* Pt4Cu3Al3 (space group P3m1), neutral v_{Pt} defect (next to 5 Al, 3 Cu and 3 Pt), pure-element reservoirs, 30-atom supercell: PET-OMat-S (machine-learned potential) formation energy 2.13 eV
* PdTe4 (space group P-1), neutral H_{i} defect, Pd-rich limit, 30-atom supercell: r²SCAN+D3(BJ) (remark: doubtful: it includes the strain energy of another functional's geometry) formation energy 0.31 eV
* Mg3Hf2TaN6 (space group C2/m), neutral Mg_{Hf} defect, pure-element reservoirs, 36-atom supercell: r2SCAN formation energy 1.01 eV
* Hf3Zr2TaN6 (space group P3m1), neutral Hf_{Zr} defect (site 2 of 2), pure-element reservoirs, 48-atom supercell: r²SCAN+rVV10 formation energy 0.04 eV
* MgLa2GeO6 (space group R-3), neutral O vacancy, 30-atom cell, from the pure elements: WC (remark: doubtful: it includes the strain energy of another functional's geometry) formation energy 5.22 eV
* Hf2MnIr (space group Fm-3m), neutral v_{Hf} defect, pure-element reservoirs, 32-atom supercell: PBEsol formation energy 4.30 eV
* MgTiCu4 (space group P4/mmm), neutral v_{Cu} defect (14-fold site), pure-element reservoirs, 24-atom supercell: r2SCAN formation energy 1.33 eV
* Sn4S6SeTe (space group R3m), neutral Te interstitial, 24-atom cell, from the pure elements: r²SCAN+D3(BJ) (remark: doubtful) formation energy 1.87 eV